Calculated properties

1. a free-standing (001) film of 6 cation layers cut from polar orthorhombic (Pca21) ZrO2, polar axis c, with 2 × (O replaced by NH) on each face per 27 Å² cell, faces named by its polarization as cut: HSE06 on r2SCAN+rVV10 geometries (remark: not checked against measurements) energy of the crystal that it was cut from relative to the bulk monoclinic (P21/c) phase 62.7 meV per cation
2. a free-standing (011) film of 8 cation layers cut from polar orthorhombic (Pca21) HfO2, polar axis c, bare, faces named by its polarization as cut: PBEsol on r2SCAN+rVV10 geometries (remark: not checked against measurements) energy of the crystal that it was cut from relative to the bulk monoclinic (P21/c) phase 60.0 meV per cation